Computed values

transition-state theory on r2SCAN+rVV10 run on Mo/Ir(100), single adatom at a close-packed step (remark: this method missed its lab check on barriers) finished: ledge-diffusion hop rate per path along the step bottom at 25 °C = 3.2e-07 s⁻¹, ledge-diffusion hop rate per path along the step bottom at 100 °C = 0.0025 s⁻¹, ledge-diffusion hop rate per path along the step bottom at 250 °C = 67 s⁻¹, ledge-diffusion hop rate per path along the step bottom at 400 °C = 19000 s⁻¹